First-principles data

We ran the study of doping limits (r²SCAN+rVV10, against HSE06's band edges) on K2TeSe2 [Cmc21] and found that its p-type pinning energy relative to the VBM is -0.56 eV, its n-type dopability limit below the conduction-band minimum (CBM) is 0.09 eV and its lesser of the p-type doping limit above E<sub>V</sub> and the n-type doping limit below E<sub>C</sub> is -0.56 eV.

When tetragonal Rb<sub>3</sub>Ga<sub>10</sub>Sb<sub>7</sub> [#109] is calculated with the study of doping limits (r²SCAN+rVV10, against HSE06's band edges), the p-type pinning energy relative to the VBM is -0.11 eV.

We ran the study of doping limits (r²SCAN+rVV10, against HSE06's band edges) on triclinic Cu<sub>4</sub>Al<sub>20</sub>TeS<sub>31</sub> [#1] and found that its p-type pinning energy relative to the VBM is 1.04 eV, its n-type dopability limit below the conduction-band minimum (CBM) is 0.74 eV and its lesser of the p-type doping limit above E<sub>V</sub> and the n-type doping limit below E<sub>C</sub> is 0.74 eV.

When monoclinic K<sub>2</sub>CaZrTe<sub>4</sub> [#10] is calculated with the study of doping limits (r²SCAN+rVV10, against HSE06's band edges), the p-type pinning energy relative to the VBM is 0.27 eV and the n-type dopability limit below the conduction-band minimum (CBM) is -0.27 eV.

When tetragonal Cu<sub>2</sub>AlBS<sub>4</sub> [#82] is calculated with the study of doping limits (r²SCAN, against HSE06's band edges), the p-type pinning energy relative to the VBM is -0.24 eV and the n-type dopability limit below the conduction-band minimum (CBM) is 1.54 eV.

We ran the study of doping limits (r²SCAN, against HSE06's band edges) on monoclinic Cu<sub>2</sub>GaAlO<sub>4</sub> [#15] and found that its p-type pinning energy relative to the VBM is -0.75 eV and its n-type dopability limit below the conduction-band minimum (CBM) is 1.20 eV.

When monoclinic Ag<sub>2</sub>CdSiS<sub>4</sub> [#7] is calculated with the study of doping limits (r²SCAN, against HSE06's band edges), the p-type pinning energy relative to the VBM is 0.45 eV, the n-type dopability limit below the conduction-band minimum (CBM) is 0.90 eV and the lesser of the p-type doping limit above E<sub>V</sub> and the n-type doping limit below E<sub>C</sub> is 0.45 eV.

We ran the study of doping limits (r²SCAN, against HSE06's band edges) on rhombohedral La<sub>2</sub>H<sub>2</sub>TeF<sub>2</sub> [#166] and found that its p-type pinning energy relative to the VBM is 1.43 eV.

When monoclinic Na<sub>3</sub>ScGe<sub>2</sub>Se<sub>6</sub> [#5] is calculated with the study of doping limits (r²SCAN+rVV10, against HSE06's band edges), the p-type pinning energy relative to the VBM is 1.06 eV, the n-type dopability limit below the conduction-band minimum (CBM) is 1.21 eV and the lesser of the p-type doping limit above E<sub>V</sub> and the n-type doping limit below E<sub>C</sub> is 1.06 eV.

We ran the study of doping limits (r²SCAN+rVV10, against HSE06's band edges) on Ge2Se3 [P-31m] and found that its p-type pinning energy relative to the VBM is 0.22 eV.

We ran the study of doping limits (r²SCAN, against HSE06's band edges) on trigonal InGa<sub>2</sub>Al<sub>3</sub>As<sub>6</sub> [#157] and found that its p-type pinning energy relative to the VBM is -0.71 eV and its n-type dopability limit below the conduction-band minimum (CBM) is -0.32 eV.

When wurtzite AlSb [P63mc] is calculated with the study of doping limits (r²SCAN+rVV10, against HSE06's band edges), the p-type pinning energy relative to the VBM is -0.72 eV and the n-type dopability limit below the conduction-band minimum (CBM) is -0.02 eV.

We ran the study of doping limits (r²SCAN, against HSE06's band edges) on rhombohedral strontium nitride fluoride [#166] and found that its p-type pinning energy relative to the VBM is 0.97 eV, its n-type dopability limit below the conduction-band minimum (CBM) is 0.52 eV and its lesser of the p-type doping limit above E<sub>V</sub> and the n-type doping limit below E<sub>C</sub> is 0.52 eV.

We ran the study of doping limits (r²SCAN+rVV10, against HSE06's band edges) on cubic Zn<sub>15</sub>SnTe<sub>16</sub> [#217] and found that its p-type pinning energy relative to the VBM is -0.60 eV and its n-type dopability limit below the conduction-band minimum (CBM) is 1.34 eV.

When monoclinic CuMg<sub>2</sub>AlTe<sub>4</sub> [#7] is calculated with the study of doping limits (r²SCAN+rVV10, against HSE06's band edges), the p-type pinning energy relative to the VBM is 0.46 eV, the n-type dopability limit below the conduction-band minimum (CBM) is 1.36 eV and the lesser of the p-type doping limit above E<sub>V</sub> and the n-type doping limit below E<sub>C</sub> is 0.46 eV.

When orthorhombic InSnS<sub>2</sub>Cl [#62] is calculated with the study of doping limits (r²SCAN+rVV10, against HSE06's band edges), the p-type pinning energy relative to the VBM is 1.09 eV, the n-type dopability limit below the conduction-band minimum (CBM) is 1.18 eV and the lesser of the p-type doping limit above E<sub>V</sub> and the n-type doping limit below E<sub>C</sub> is 1.09 eV.